First-principles data

crystal & system & functional & result \\
\hline
Be/O co-substituted B1-GaN (Be on 4.17% of cation sites, O on 4.17% of anion sites) & unstressed, disorder represented by a single Ga$_{46}$Be$_{2}$N$_{46}$O$_{2}$ quasirandom cell & r²SCAN+rVV10 & average Bader charge per Ga atom 1.77 e; average Bader charge per Be atom 1.73 e; average Bader charge per N atom -1.78 e; average Bader charge per O atom -1.39 e \\
layered hexagonal (held flat) GaN with Ca on 25% of the cation sites and Ti on 25% of the cation sites & stress-free, one quasi-random Ga24Ca12Ti12N48 cell & r²SCAN+rVV10 & average Bader charge per Ga atom 1.64 e; average Bader charge per Ca atom 1.43 e; average Bader charge per Ti atom 2.03 e; average Bader charge per N atom -1.69 e \\
Pca2₁ Hf$_{0.5}$Zr$_{0.5}$O$_{2}$ with 6.25% Ga on cation sites, compensated by vacancies on 1.56% of O sites & (111)-oriented film at +2% biaxial strain, single Hf$_{15}$Zr$_{15}$Ga$_{2}$O$_{63}$ special quasirandom structure & r²SCAN+rVV10 & average Bader charge per Ga atom 2.00 e; average Bader charge per Hf atom 2.73 e; average Bader charge per Zr atom 2.69 e; average Bader charge per O atom -1.35 e \\
GaN:Sc (41.7 cat%), layered hexagonal structure with the layers fixed flat & epitaxially strained to the (0001) plane of the wurtzite phase at -2% biaxial strain, single Ga$_{28}$Sc$_{20}$N$_{48}$ SQS & r²SCAN+rVV10 & average Bader charge per Ga atom 1.67 e; average Bader charge per Sc atom 1.86 e; average Bader charge per N atom -1.75 e \\
rock salt GaN with Ti on 18.8% of the cation sites and compensating vacancies on 6.25% of the cation sites & stress-free, one quasi-random Ga36Ti9N48 cell & r²SCAN+rVV10 & average Bader charge per Ga atom 1.75 e; average Bader charge per Ti atom 2.09 e; average Bader charge per N atom -1.70 e \\
Ga,Ta co-doped antipolar orthorhombic Pbca ZrO$_{2}$ with 6.25% Ga and 6.25% Ta on the cation sites & unstressed, disorder represented by a single Zr$_{28}$Ga$_{2}$Ta$_{2}$O$_{64}$ quasirandom cell & r²SCAN+rVV10 & average Bader charge per Ga atom 2.02 e; average Bader charge per Zr atom 2.69 e; average Bader charge per Ta atom 3.04 e; average Bader charge per O atom -1.33 e \\
(Ca, Nb) co-doped layered hexagonal GaN with 4.17% Ca and 2.08% Nb on the cation sites, layers held flat & unstressed, disorder represented by a single Ga$_{45}$Ca$_{2}$NbN$_{48}$ quasirandom cell & r²SCAN+rVV10 & average Bader charge per Ga atom 1.70 e; average Bader charge per Ca atom 1.42 e; average Bader charge per Nb atom 2.40 e; average Bader charge per N atom -1.70 e \\
tetragonal (P42/nmc) ZrO2 with Ga on 6.25% of the cation sites and compensating vacancies on 1.56% of the O sites & stress-free, one quasi-random Zr30Ga2O63 cell & r²SCAN+rVV10 & average Bader charge per Ga atom 1.99 e; average Bader charge per Zr atom 2.69 e; average Bader charge per O atom -1.35 e \\
Ca-Zr co-doped wurtzite GaN with 25% Ca and 25% Zr on the cation sites & unstressed, disorder represented by a single Ga$_{24}$Ca$_{12}$Zr$_{12}$N$_{48}$ quasirandom cell & r²SCAN+rVV10 & average Bader charge per Ga atom 1.62 e; average Bader charge per Ca atom 1.45 e; average Bader charge per Zr atom 2.25 e; average Bader charge per N atom -1.74 e \\
zinc blende GaN co-doped with 25% Ca and 12.5% Ta on the cation sites & unstressed, disorder represented by a single Ga$_{30}$Ca$_{12}$Ta$_{6}$N$_{48}$ quasirandom cell & r²SCAN+rVV10 & average Bader charge per Ga atom 1.61 e; average Bader charge per Ta atom 2.44 e; average Bader charge per Ca atom 1.45 e; average Bader charge per N atom -1.67 e \\
P21/c monoclinic phase of ZrO$_{2}$ with Ga dopants on 12.5% of cation sites and Nb co-dopants on 12.5% & unstressed, disorder represented by a single Zr$_{24}$Ga$_{4}$Nb$_{4}$O$_{64}$ quasirandom cell & r²SCAN+rVV10 & average Bader charge per Ga atom 2.02 e; average Bader charge per Zr atom 2.68 e; average Bader charge per Nb atom 2.87 e; average Bader charge per O atom -1.31 e \\
(Mg, Hf) co-doped layered hexagonal GaN with 25% Mg and 25% Hf on the cation sites, layers held flat & unstressed, disorder represented by a single Ga$_{24}$Mg$_{12}$Hf$_{12}$N$_{48}$ quasirandom cell & r²SCAN+rVV10 & average Bader charge per Ga atom 1.67 e; average Bader charge per Mg atom 1.71 e; average Bader charge per Hf atom 2.35 e; average Bader charge per N atom -1.85 e \\
layered hexagonal (held flat) GaN with Yb on 8.33% of the cation sites & stress-free, one quasi-random Ga44Yb4N48 cell & r²SCAN+rVV10 & average Bader charge per Ga atom 1.69 e; average Bader charge per Yb atom 1.95 e; average Bader charge per N atom -1.71 e \\
random zinc-blende Ga0.75Al0.25P alloy & - & r²SCAN & average net Bader charge of Ga 0.92 e; average net Bader charge of Al 2.21 e; average net Bader charge of P -1.25 e \\
NaCl-type GaN with 8.33% Ca and 8.33% Ge substitution on the cation sublattice & unstressed, disorder represented by a single Ga$_{40}$Ca$_{4}$Ge$_{4}$N$_{48}$ quasirandom cell & r²SCAN+rVV10 & average Bader charge per Ga atom 1.72 e; average Bader charge per Ge atom 2.08 e; average Bader charge per Ca atom 1.44 e; average Bader charge per N atom -1.73 e \\
P21/c monoclinic phase of Hf$_{0.5}$Zr$_{0.5}$O$_{2}$ with Ga dopants on 12.5% of cation sites and Nb co-dopants on 12.5% & unstressed, disorder represented by a single Hf$_{12}$Zr$_{12}$Ga$_{4}$Nb$_{4}$O$_{64}$ quasirandom cell & r²SCAN+rVV10 & average Bader charge per Ga atom 2.02 e; average Bader charge per Hf atom 2.72 e; average Bader charge per Zr atom 2.68 e; average Bader charge per Nb atom 2.88 e; average Bader charge per O atom -1.32 e \\